Formula & Space group & Case & Theory & Remark & Result \\
\hline
Co4Al3Sn & No. 123 & fixed Co4Al3Ge cell & PBEsol+DMFT & - & largest lasting moment of a d shell in the paramagnet 0.263 μB; largest instantaneous moment of a d shell 1.306 μB; mass enhancement of the quasiparticles 1.499 \\
TiAg & No. 51 & -2.4% isotropic strain within the (010) plane & PBEsol & - & net moment 0.47 μB per atom \\
YAl2S3 & No. 164 & - & HSE06 & - & energy of formation -1.02 eV per atom \\
BaPtSn2Si & I4mm & - & r2SCAN+SOC & - & volume 24.4 Å³ per atom \\
MgCdAg2Sc2Te6 & No. 1 & - & PBEsol & - & density 5.050 g/cm³; mean distance to the nearest neighbour 2.755 Å; lattice constant a 7.804 Å; lattice constant b 7.824 Å; lattice constant c 7.885 Å; mean distance from Mg to its 4 nearest neighbours 2.793 Å \\
MgZnIn4O8 & No. 160 & - & r2SCAN+D3(BJ)-ATM & - & energy of formation -1.97 eV per atom \\
NbRhCo4 & No. 216 & - & PET-OMat-S (machine-learned potential) & - & volume 12.4 Å³ per atom \\
Mg2Ga2O5 & No. 160 & - & PBEsol & doubtful & hole mass (harmonic mean over directions) 3.026 m_e \\